| compound | symmetry | case | method | remark | result |
|---|---|---|---|---|---|
| W$_{3}$NbS$_{6}$Te$_{2}$ | #156 | iodine on the sulfur site (IS) (site 2 of 6), 1-in-18 replacement | r2SCAN+SOC | doubtful: it includes the strain energy of another functional's geometry | substitutional energy 1.48 eV |
| ordered TaW$_{1.5}$Mo$_{0.5}$N$_{3}$ | #8 | neutral tungsten antisite on the tantalum site (WTa) (site 2 of 2), 36-atom supercell | HSE06 | - | DOS within ~0.4 eV of E$_{F}$ 0.395 states/eV per atom |